Computed values

Zr(NMe2)4 adsorbed on amorphous SiO2 with 4.1 OH per nm², coverage 0.69 per nm², reacted: ZrC8H26N4 (with H2 from the surface, on O) by r2SCAN+rVV10 (remark: this method missed its lab check; one small patch, and a learned potential made the glass; the surface is metastable, as it has a lower form; other products may be lower) → energy of reactive adsorption from the gas phase, negative for exothermic adsorption -3.61 eV
Si(100)-(2×1) with one OH and one H on each dimer (OH all on the same side of the row) and adsorbed Si2H6, coverage 0.85 per nm², reacted: split into SiH3 (on Si) and SiOH4 (with OH from the surface, unbound), 1 Si-Si bond opened by r2SCAN+rVV10 (remark: not checked against measurements; other products may be lower) → energy of reactive adsorption from the gas phase, negative for exothermic adsorption -0.88 eV